Computed values

Calculations on interstitial Cd in diamond cubic Si (Fd-3m) (charge +1, spin 1/2, about Td symmetry, nucleus: Si with 4 Si at 2.34 to 2.35 Å, 4.88 Å from the atom with the most spin, mean of 4 alike) with HSE06 (remark: this charge is never the stable one; probably depends on the cell's size; the isotropic part lacks core polarization) yield a smallest-magnitude principal value of the ²⁹Si hyperfine tensor of -63.5 MHz, an intermediate-magnitude principal value of the ²⁹Si hyperfine tensor of -63.5 MHz and a silicon-29 hyperfine interaction along the principal axis of strongest coupling of -76.7 MHz.